[r²SCAN+rVV10] pristine TiN(100), surface N atom (bonded to 5 Ti, and to Hf of the adsorbate; 0.3 Å above the adsorbate-free surface's top heavy atom) beside intact adsorbed HfCp(NMe2)3, adsorbate coverage of 0.86 per nm²: smallest bonded N–Ti distance = 2.16 Å, longest N-Ti bond distance = 2.30 Å, N–Hf bond length to the adsorbate = 2.31 Å